First-principles data

crystal; symmetry; case; functional; remark; mean Fermi velocity [10⁵ m/s]
Sr2Rh; Fm-3m; -; TM; -; 3.194
CaLu2Ru; P4/mmm; on the lattice of CaY2Ru; PBEsol; doubtful; 2.915